Formula; Case; Method; Remark; Log10 of the rate constant of the reaction from the adsorbed state in s⁻¹ (250 °C)
a-SiO2 with a surface OH coverage of 4.1 per nm²; "reaction Mo(cht)(CO)3 → Mo(cht)(CO)2* + CO (Mo(cht)(CO)3 = tricarbonyl(cycloheptatriene)molybdenum) at a full inhibitor layer of (dimethylamino)trimethylsilane (bound by SiMe3(NMe2) + H* → SiC3H9* + C2H7N; 2.8 per nm²), 10 Pa gas pressure, 1.45 nm² cell"; transition-state theory on rev-vdW-DF2//r2SCAN+rVV10; "not checked against measurements; a spectator ligand has slipped on or left its metal; from a constrained structure, not a true saddle; one patch of a glass that a learned potential made; the slab has a lower form; with estimated vibrations"; -18.6